{"compound": "hydroxylated monoclinic HfO2(-111), with 2.3 terminal OH and 2.3 bridging OH per nm²", "system": "surface Hf atom (bonded to 6 O, and to Cl of the adsorbate; 1.6 Å below the adsorbate-free surface's top heavy atom; one of 2 alike) beside the adsorbed product of the step O-H* + TiCl4 → O-TiCl3* + HCl, coverage 0.76 per nm²", "method": "HSE06 ΔSCF on r2SCAN+rVV10 geometries", "remark": "its lab check passed, but had no case like this; the product may have lower forms; less sure for a transition metal in a compound", "Hf 4f7/2 core-level shift with respect to the substrate line [eV]": 0.25}